Relaxed structures from a DFT study of Al on Ga's site next to P on N's site in GaN (P63mc)

They can include metastable forms and reference structures, such as a clean host or a free molecule. Learned potentials proposed many of the starting structures, and made any amorphous part.

A periodic cell (AlGa77N77P, charge +1, net moment 1 μB), relaxed in HSE06:
156
Lattice="11.1438 -2.7574 5.1846 -1.592 -8.2721 10.3692 6.3679 -5.5148 -10.3692" pbc="T T T"
N 7.999 -6.508 -8.418
Ga 6.37 -7.364 -7.773
N 9.56 -7.361 -5.819
N 12.745 -7.351 -5.823
N 6.369 -7.346 -5.823
N 4.748 -4.616 -5.762
Ga 6.375 -9.19 -5.201
Ga 11.15 -6.436 -5.187
Ga 4.775 -6.467 -5.146
Ga 7.967 -6.466 -5.146
N 6.383 -9.179 -3.253
N 9.551 -9.193 -3.227
N 12.731 -9.194 -3.229
N 15.892 -9.241 -3.238
N 4.775 -6.442 -3.211
N 7.959 -6.441 -3.209
N 11.132 -6.433 -3.233
N 3.18 -3.676 -3.212
N 6.366 -3.679 -3.244
Ga 4.777 -10.066 -2.662
Ga 14.292 -10.159 -2.59
Ga 7.958 -10.109 -2.594
Ga 11.135 -10.116 -2.588
Ga 6.369 -7.355 -2.577
Ga 9.547 -7.36 -2.58
Ga 12.69 -7.363 -2.585
Ga 4.778 -4.596 -2.592
Ga 7.957 -4.595 -2.595
Ga 15.694 -7.513 -2.464
N 6.37 -12.871 -0.713
N 4.776 -10.1 -0.719
N 7.951 -10.114 -0.635
N 11.14 -10.108 -0.635
N 14.324 -10.109 -0.641
N 6.366 -7.356 -0.63
N 9.551 -7.358 -0.631
N 12.734 -7.352 -0.637
N 3.182 -7.35 -0.637
N 4.778 -4.595 -0.641
N 7.956 -4.597 -0.644
N 11.146 -4.603 -0.643
N 3.182 -1.836 -0.632
Al 4.777 -11.942 -0.405
Ga 7.943 -11.955 -0.016
Ga 14.316 -11.951 -0.014
Ga 11.139 -11.946 -0.001
Ga 3.197 -9.19 -0.011
Ga 6.356 -9.196 -0.008
Ga 9.545 -9.196 0.005
Ga 12.73 -9.192 0.005
Ga 4.775 -6.431 -0.001
Ga 7.959 -6.433 -0.002
Ga 11.137 -6.436 0.007
Ga 14.303 -6.419 0.036
Ga 3.186 -3.679 -0.005
Ga 6.368 -3.677 -0.002
Ga 9.551 -3.686 -0.018
Ga 1.592 -0.91 -0.01
P 4.786 -11.931 1.854
N 14.315 -11.934 1.932
N 3.149 -9.115 1.949
N 1.57 -6.412 1.95
N 3.197 -3.704 1.948
N 9.556 -3.688 1.932
N 9.557 -14.71 1.957
N 7.978 -11.957 1.954
N 11.153 -11.944 1.953
N 9.544 -9.197 1.959
N 12.731 -9.187 1.956
N 6.387 -9.14 1.955
N 4.78 -6.427 1.954
N 7.975 -6.418 1.952
N 11.144 -6.436 1.957
N 6.375 -3.674 1.953
Ga 9.592 -12.877 2.598
Ga 12.744 -12.866 2.587
Ga 7.951 -10.107 2.604
Ga 11.141 -10.107 2.595
Ga 14.318 -10.105 2.599
Ga 9.553 -7.354 2.593
Ga 12.73 -7.353 2.601
Ga 3.161 -7.294 2.591
Ga 6.388 -7.307 2.595
Ga 1.587 -4.584 2.585
Ga 4.789 -4.598 2.593
Ga 7.967 -4.588 2.588
Ga 11.145 -4.597 2.586
Ga 3.221 -1.893 2.596
Ga 6.375 -1.841 2.589
Ga 6.562 -13.036 2.711
Ga 4.755 -9.865 2.694
N 14.328 -15.625 4.469
N 9.561 -12.868 4.549
N 12.747 -12.869 4.546
N 1.6 -10.112 4.547
N 11.144 -10.112 4.548
N 9.554 -7.352 4.547
N 3.185 -7.342 4.544
N 6.373 -7.344 4.549
N 1.597 -4.587 4.536
N 4.783 -4.594 4.548
N 7.966 -4.589 4.545
N 11.145 -4.588 4.546
N 6.402 -12.893 4.612
N 4.774 -10.066 4.61
N 7.957 -10.112 4.554
N 12.734 -7.35 4.55
Ga 12.754 -14.71 5.161
Ga 4.782 -11.94 5.171
Ga 7.986 -11.938 5.218
Ga 11.156 -11.948 5.187
Ga 3.165 -9.167 5.218
Ga 6.386 -9.172 5.216
Ga 9.555 -9.19 5.185
Ga 12.733 -9.188 5.183
Ga 1.596 -6.422 5.171
Ga 4.779 -6.43 5.187
Ga 7.967 -6.429 5.181
Ga 11.143 -6.43 5.183
Ga 3.19 -3.684 5.189
Ga 6.371 -3.676 5.182
Ga 9.556 -3.663 5.164
N 12.716 -14.708 7.132
N 11.147 -11.953 7.14
N 9.549 -9.195 7.139
N 7.952 -6.457 7.135
N 1.607 -6.424 7.12
N 4.775 -6.435 7.14
N 11.136 -6.432 7.137
N 7.965 -11.946 7.157
N 3.174 -9.185 7.158
N 6.37 -9.196 7.157
Ga 0.034 -7.373 7.708
Ga 9.555 -12.869 7.78
Ga 12.743 -12.854 7.782
Ga 1.59 -10.111 7.789
Ga 4.77 -10.115 7.773
Ga 7.963 -10.108 7.789
Ga 11.141 -10.109 7.774
Ga 6.357 -7.361 7.779
Ga 9.552 -7.36 7.774
Ga 3.185 -7.348 7.784
N 4.77 -10.113 9.726
N 7.96 -10.11 9.74
N 11.146 -10.11 9.731
N 6.359 -7.35 9.726
N 9.551 -7.35 9.731
N 3.178 -7.35 9.737
Ga 11.142 -11.954 10.354
Ga 3.183 -9.192 10.367
Ga 6.357 -9.189 10.352
Ga 9.553 -9.19 10.361
N 11.146 -11.966 12.302
N 6.356 -9.182 12.303
N 9.556 -9.186 12.329
Ga 7.933 -10.126 12.887

A periodic cell (AlGa77N77P), relaxed in HSE06:
156
Lattice="11.1438 -2.7574 5.1846 -1.592 -8.2721 10.3692 6.3679 -5.5148 -10.3692" pbc="T T T"
N 8.005 -6.495 -8.416
Ga 6.364 -7.34 -7.78
N 9.56 -7.363 -5.821
N 12.742 -7.356 -5.826
N 6.366 -7.343 -5.825
N 4.735 -4.619 -5.763
Ga 6.374 -9.185 -5.204
Ga 4.766 -6.457 -5.16
Ga 7.967 -6.456 -5.16
Ga 11.148 -6.439 -5.185
N 6.383 -9.182 -3.254
N 6.364 -3.681 -3.251
N 15.87 -9.252 -3.235
N 9.546 -9.196 -3.228
N 12.718 -9.201 -3.229
N 4.772 -6.445 -3.215
N 7.951 -6.442 -3.215
N 11.11 -6.436 -3.233
N 14.246 -6.444 -3.233
N 3.176 -3.676 -3.213
Ga 4.782 -10.077 -2.654
Ga 14.293 -10.153 -2.593
Ga 7.956 -10.113 -2.593
Ga 11.131 -10.119 -2.589
Ga 6.364 -7.357 -2.582
Ga 9.536 -7.36 -2.584
Ga 12.679 -7.361 -2.589
Ga 4.777 -4.598 -2.601
Ga 7.955 -4.595 -2.605
Ga 15.725 -7.463 -2.509
N 6.373 -12.87 -0.715
N 4.78 -10.107 -0.714
N 7.952 -10.116 -0.635
N 11.136 -10.113 -0.635
N 14.316 -10.116 -0.639
N 3.183 -7.355 -0.636
N 6.365 -7.358 -0.634
N 9.546 -7.36 -0.632
N 12.721 -7.357 -0.633
N 4.777 -4.596 -0.645
N 7.956 -4.598 -0.65
N 11.145 -4.605 -0.645
N 3.182 -1.836 -0.634
Al 4.778 -11.948 -0.346
Ga 7.948 -11.958 -0.002
Ga 11.142 -11.95 0.002
Ga 14.317 -11.952 -0.013
Ga 3.201 -9.198 -0.004
Ga 6.356 -9.2 0
Ga 9.544 -9.197 0.007
Ga 12.728 -9.194 0.004
Ga 4.775 -6.433 -0.003
Ga 7.956 -6.434 -0.003
Ga 11.134 -6.438 0.006
Ga 14.303 -6.431 0.027
Ga 3.186 -3.677 -0.006
Ga 6.368 -3.679 -0.007
Ga 9.551 -3.687 -0.021
Ga 1.593 -0.904 -0.003
P 4.775 -11.95 1.888
N 14.324 -11.94 1.934
N 1.573 -6.41 1.95
N 3.198 -3.7 1.946
N 6.376 -3.677 1.949
N 9.558 -3.686 1.928
N 9.566 -14.713 1.955
N 8.041 -11.957 1.956
N 11.178 -11.946 1.954
N 9.553 -9.192 1.96
N 12.734 -9.188 1.957
N 3.154 -9.122 1.952
N 6.403 -9.125 1.956
N 4.781 -6.427 1.953
N 7.979 -6.412 1.95
N 11.144 -6.433 1.959
Ga 9.61 -12.874 2.596
Ga 12.755 -12.871 2.591
Ga 7.959 -10.115 2.596
Ga 11.146 -10.11 2.594
Ga 14.321 -10.11 2.597
Ga 9.554 -7.353 2.593
Ga 12.731 -7.353 2.6
Ga 3.164 -7.304 2.589
Ga 6.394 -7.307 2.594
Ga 1.587 -4.58 2.582
Ga 4.788 -4.598 2.591
Ga 7.97 -4.585 2.589
Ga 11.145 -4.594 2.588
Ga 3.216 -1.88 2.592
Ga 6.377 -1.843 2.589
Ga 6.561 -12.977 2.677
Ga 4.777 -9.89 2.676
N 14.328 -15.625 4.467
N 12.751 -12.874 4.548
N 1.598 -10.116 4.545
N 11.147 -10.114 4.548
N 9.555 -7.351 4.547
N 3.184 -7.343 4.543
N 6.375 -7.343 4.549
N 1.595 -4.588 4.534
N 4.78 -4.597 4.546
N 7.964 -4.589 4.543
N 11.145 -4.585 4.546
N 6.411 -12.89 4.608
N 9.57 -12.871 4.552
N 4.777 -10.065 4.607
N 7.961 -10.112 4.553
N 12.733 -7.35 4.551
Ga 4.776 -11.95 5.148
Ga 12.75 -14.716 5.179
Ga 11.161 -11.952 5.19
Ga 7.987 -11.944 5.211
Ga 3.168 -9.175 5.208
Ga 6.385 -9.177 5.21
Ga 9.556 -9.19 5.183
Ga 12.735 -9.189 5.183
Ga 1.595 -6.423 5.169
Ga 4.778 -6.433 5.185
Ga 7.966 -6.427 5.184
Ga 11.143 -6.425 5.185
Ga 3.189 -3.683 5.187
Ga 6.37 -3.677 5.184
Ga 9.553 -3.659 5.178
N 11.147 -11.951 7.142
N 9.552 -9.192 7.138
N 7.946 -6.461 7.135
N 1.605 -6.427 7.117
N 4.772 -6.44 7.138
N 11.137 -6.424 7.138
N 7.966 -11.945 7.156
N 3.173 -9.188 7.153
N 6.369 -9.198 7.154
Ga 0.03 -7.371 7.715
Ga 9.555 -12.873 7.775
Ga 12.744 -12.873 7.775
Ga 1.588 -10.112 7.786
Ga 4.77 -10.12 7.765
Ga 7.964 -10.109 7.783
Ga 11.143 -10.111 7.772
Ga 3.183 -7.352 7.782
Ga 6.357 -7.364 7.776
Ga 9.552 -7.353 7.771
N 4.771 -10.116 9.72
N 7.961 -10.111 9.734
N 11.147 -10.111 9.728
N 3.182 -7.353 9.733
N 6.36 -7.355 9.724
N 9.552 -7.351 9.727
Ga 11.144 -11.958 10.351
Ga 3.185 -9.193 10.367
Ga 6.358 -9.192 10.351
Ga 9.554 -9.191 10.357
N 11.145 -11.965 12.3
N 6.36 -9.186 12.299
N 9.557 -9.189 12.318
Ga 7.938 -10.125 12.896
